Computed values

Compound	Space group	Case	Theory	Remark	Result
HZO	P-1	La-for-Zr substitution, an ordered alloy, in the growth that favours it most, with chemical potentials relative to the elements of -8.08 eV for La and -9.04 eV for Zr	r2SCAN with HSE06 band edges	not checked against measurements	formation energy in the +1 charge state with the Fermi level at the valence band maximum 2.46 eV; formation energy in the -1 charge state with the Fermi level at the valence band maximum 3.99 eV; formation energy ΔE_f with the Fermi level at the center of the bandgap 1.30 eV
4H-silicon carbide	P6_3mc	H-for-C substitution, on the 2a site with 4 Si neighbours at a mean 1.89 Å, in the growth that favours it most, with chemical potentials relative to the elements of -0.71 eV for H and -0.59 eV for C	r2SCAN with HSE06 band edges	an unsure finite-size correction; not checked against measurements	formation energy in the +3 charge state with the Fermi level at the valence band maximum 1.20 eV; formation energy in the -3 charge state with the Fermi level at the valence band maximum 14.86 eV
monoclinic ZrO2	P21/c	interstitial Mn, in the growth that favours it most, with chemical potentials relative to the elements of 0 eV for Mn	r2SCAN with HSE06 band edges	a lower state may be missing; not converged with the cell's size; an unsure finite-size correction; not checked against measurements	formation energy in the +5 charge state with the Fermi level at the valence band maximum -7.72 eV